DFT results

With HSE06 on r2SCAN geometries, we obtain for a Zn atom (neighbours O at 1.98, 2.03, 2.04 and 2.14 Å; H at 1.71 Å; nearest metal Ga at 2.84 Å; 1.71 Å from the defect) at interstitial H (charge -1; as H on metal; nearest metals Zn at 1.7 Å, Ga at 1.8 Å, Zn at 2.7 Å, Ga at 2.9 Å and Zn at 3.0 Å) in InGaZnO₄ in the amorphous phase (remark: such values missed their lab check; a learned potential made the glass; usually not the lowest form at this charge) a ⁶⁷Zn quadrupole coupling constant (C_Q) of -14.6 MHz and an asymmetry ηQ of the quadrupole coupling tensor of 0.79.